DFT results

1. AgBa2NRh (P4/mmm, no. 123): HSE06 stiffness matrix element C33 245.9 GPa, stiffness matrix element C44 19.06 GPa, ν_VRH 0.287, longitudinal wave speed c_L in a polycrystal 3.850 km/s, transverse elastic wave velocity in the polycrystal 2.104 km/s, Debye temperature derived from elastic moduli 237.8 K
2. In12SeS3 (R-3m): PBEsol stiffness matrix element C33 56.75 GPa, stiffness matrix element C44 25.77 GPa, highest zone-center phonon frequency of the computed cell 186.6 1/cm, formation energy referenced to the R-3m phases of In3Se and In3S 2.826 meV atom⁻¹, ν_VRH 0.329, longitudinal wave speed c_L in a polycrystal 3.067 km/s
3. Al2CuRu3 (P-3m1, no. 164): PBEsol stiffness matrix element C33 447.3 GPa, stiffness matrix element C44 90.76 GPa, ν_VRH 0.296, longitudinal wave speed c_L in a polycrystal 6.415 km/s, transverse elastic wave velocity in the polycrystal 3.453 km/s, Debye temperature derived from elastic moduli 488.8 K
4. Hf3InZn2 (P4/mmm, no. 123): PBEsol stiffness matrix element C33 166.4 GPa, stiffness matrix element C44 79.09 GPa, ν_VRH 0.294, longitudinal wave speed c_L in a polycrystal 4.006 km/s, transverse elastic wave velocity in the polycrystal 2.164 km/s, Debye temperature derived from elastic moduli 272.1 K
5. Al10CuPtW4 (I4/mmm, no. 139): PBEsol stiffness matrix element C33 303.3 GPa, stiffness matrix element C44 98.76 GPa, ν_VRH 0.261
6. CCr2N3W2 (P-6m2, no. 187): HSE06 stiffness matrix element C33 903.3 GPa, stiffness matrix element C44 181.8 GPa, ν_VRH 0.243
7. CNTaW (P-6m2, no. 187): PBEsol stiffness matrix element C33 843.9 GPa, stiffness matrix element C44 250.4 GPa, ν_VRH 0.227, longitudinal wave speed c_L in a polycrystal 6.730 km/s, transverse elastic wave velocity in the polycrystal 4.000 km/s, Debye temperature derived from elastic moduli 601.6 K
8. C2HfNTi2 (P3m1, no. 156): PBEsol stiffness matrix element C33 526.3 GPa, stiffness matrix element C44 208.0 GPa, ν_VRH 0.197, longitudinal wave speed c_L in a polycrystal 8.049 km/s, transverse elastic wave velocity in the polycrystal 4.943 km/s, Debye temperature derived from elastic moduli 741.9 K
9. F3Li2MoNaO3 (R3, no. 146): vdW-DF3-opt1 stiffness matrix element C33 109.1 GPa, stiffness matrix element C44 30.67 GPa, formation energy referenced to the R3 phases of Na3MoO3F3 and Li3MoO3F3 -0.617 meV atom⁻¹, ν_VRH 0.261, longitudinal wave speed c_L in a polycrystal 5.331 km/s, transverse elastic wave velocity in the polycrystal 3.031 km/s
10. Al3Hf3NiPt2 (P-62m, no. 189): HSE06 stiffness matrix element C33 240.9 GPa, stiffness matrix element C44 117.2 GPa, ν_VRH 0.268, longitudinal wave speed c_L in a polycrystal 4.997 km/s, transverse elastic wave velocity in the polycrystal 2.815 km/s, Debye temperature derived from elastic moduli 364.1 K
11. Al4CN3V8 (P-3m1, no. 164): HSE06 stiffness matrix element C33 357.8 GPa, stiffness matrix element C44 163.2 GPa, ν_VRH 0.221
12. ordered Ta0.75Nb0.25C (R-3m, no. 166): PBEsol stiffness matrix element C33 573.4 GPa, stiffness matrix element C44 271.7 GPa, ν_VRH 0.229